Zr9C4O2 in C2/m / r2SCAN / net magnetic moment μ 0.00 μB per atom
Tb2GeCl2 in P-3m1 / r²SCAN+D4 (remark: 4f moments left out) / net magnetic moment μ 0.00 μB per atom
Ga16Al16BiAs31 in Fmm2 / r²SCANh / net magnetic moment μ 0.00 μB per atom
CdInSbTe in Pmm2 / r²SCAN+rVV10 / net magnetic moment μ 0.00 μB per atom